Calculated properties

crystal & symmetry & method & result \\
\hline
Tl2HgUCl6 & P1 & r2SCAN+U & minimum uranium–chlorine bond distance d_min 2.62 Å; minimum thallium–chlorine bond distance d_min 3.13 Å; minimum thallium–mercury bond distance d_min 3.50 Å \\
Tc2Ca6N6H & No. 148 & r2SCAN & Fermi-level density of states 0.39 per eV per atom \\